Calculated properties

crystal & symmetry & functional & lattice constant a [Å] & lattice constant c [Å] & density [g/cm³] & mean distance to the nearest neighbour [Å] \\
\hline
W$_3$InO$_9$ & P6mm & DFT-r2SCAN & 7.426 & 3.814 & 7.387 & 1.982 \\